{"formula": "W₂Ta₂CN₃", "sg": "No. 6", "xc": "HSE06", "theoretical E_g [eV]": 0.00}
{"formula": "GaPtCa₂N", "sg": "No. 123", "xc": "HSE06", "theoretical E_g [eV]": 0.00}
{"formula": "NaPd2H", "sg": "Fd-3m", "xc": "PBEsol", "polycrystalline P-wave velocity [km/s]": 3.959, "polycrystalline shear wave velocity [km/s]": 1.552, "elastic-constant Debye temperature T_D [K]": 209.6}
{"formula": "Zr2ZnAl", "sg": "I4/mmm", "xc": "PET-MAD-S 1.6 (machine-learned potential)", "compression modulus [GPa]": 102}
{"formula": "TaNbP2", "sg": "Pmm2", "case": "+1.5% biaxial strain in the (010) plane", "xc": "optPBE-vdW", "electronic density of states near the Fermi level (within about 0.2 eV) [states/eV per atom]": 0.123, "strain energy per atom [meV per atom]": 6.821, "mean biaxial stress (tension positive) [GPa]": 4.554}
{"formula": "Hf₃Se₄Te₂", "sg": "No. 12", "case": "-4.5% biaxial strain parallel to (100)", "xc": "rVV10", "lowest q = 0 optical phonon frequency ν_opt (minus sign if imaginary) [cm^-1]": 37.35}
{"formula": "CuPdLa₂Ge₂", "sg": "No. 187", "case": "with the lattice vectors of La₂NiCuGe₂", "xc": "PBEsol", "ρ × λ parallel to the c axis [10⁻¹⁶ Ω m²]": 287.7}
{"formula": "MoTa₃SiP₃", "sg": "No. 38", "xc": "r2SCAN", "electronic density of states near the Fermi level (within about 0.2 eV) [states/eV per atom]": 0.234}
{"formula": "SnCdS₂", "sg": "No. 12", "case": "+1.2% biaxial strain parallel to (001)", "xc": "PBEsol", "remark": "without LO-TO splitting", "highest Γ-point phonon frequency [cm^-1]": 240}
{"formula": "4H-ZnS", "sg": "P63mc", "case": "+1.2% biaxial strain in the (0001) plane", "experimental value": "unstrained ZnS (4H, P63mc): band gap = 3.85 eV", "xc": "MN15", "theoretical direct gap E_g,dir [eV]": 4.851}
{"formula": "SnHfS₂Se₂", "sg": "No. 8", "case": "ε_[001] = -1.5%, uniaxial", "xc": "rVV10", "electronic density of states near the Fermi level (within about 0.2 eV) [states/eV per atom]": 0.237, "strain energy per atom [meV per atom]": 1.136, "longitudinal stress in uniaxial tension (+) or compression (−) [GPa]": -1.002}
{"formula": "Zr2AlIn", "sg": "Pmmm", "xc": "PBEsol", "V/N [A^3/atom]": 20.0}
{"formula": "ordered Sr₀.₇₅Ca₁.₂₅NF", "sg": "No. 8", "xc": "r2SCAN", "formation energy from the elements [eV per atom]": -2.17}
{"formula": "PdMnHf₂", "sg": "No. 225", "xc": "HSE06", "remark": "without LO-TO splitting", "highest Γ-point phonon frequency [cm^-1]": 193}
{"formula": "Ti₂HfC₂N", "sg": "No. 156", "xc": "PET-OMat-S (machine-learned potential)", "V/N [A^3/atom]": 10.8}
{"formula": "Mg₂SiGeP₃Bi", "sg": "No. 1", "xc": "r2SCAN", "D_calc [g/cm^3]": 3.922, "average nearest-neighbour interatomic distance [Å]": 2.385, "lattice parameter along the a axis [Å]": 5.865, "b [Å]": 6.034, "lattice parameter c [Å]": 6.764, "average nearest-neighbor distance around Si (CN = 3) [Å]": 2.268}
{"formula": "delta-TiN", "case": "[001]–[110] shear strain: +2.4%", "xc": "MEAM (force field)", "strain energy per atom [meV per atom]": 2.862, "τ_shear [GPa]": 4.005}
{"formula": "InS", "sg": "Pnnm", "xc": "r2SCAN", "static dielectric constant κ": 13.7}
{"formula": "ZrS2", "sg": "R-3m", "xc": "optB88-vdW", "V/N [A^3/atom]": 23.1}
{"formula": "GaPtZrLi", "sg": "No. 216", "case": "+4.5% biaxial strain parallel to (001)", "xc": "r2SCAN", "strain energy per atom [meV per atom]": 33.08, "mean biaxial stress (tension positive) [GPa]": 7.431}
{"formula": "RuPd₃Si₈", "sg": "No. 221", "xc": "r2SCAN", "remark": "doubtful", "electronic density of states near the Fermi level (within about 0.4 eV) [states/eV per atom]": 0.208}
{"formula": "ScAu4", "sg": "C2/m", "xc": "r2SCAN", "electronic density of states near the Fermi level (within about 0.4 eV) [states/eV per atom]": 0.262, "highest Γ-point phonon frequency of the simulation cell [cm^-1]": 225.3}
{"formula": "Pb3SnS4", "sg": "C2/m", "case": "-0.75% biaxial strain in the (001) plane", "xc": "HSE06", "remark": "doubtful", "theoretical direct gap E_g,dir [eV]": 0.546}
{"formula": "ordered Mg₀.₅Zn₀.₅S₀.₇₅Se₀.₂₅", "sg": "No. 35", "xc": "DD-r2SCANH+SOC", "theoretical E_g [eV]": 4.12}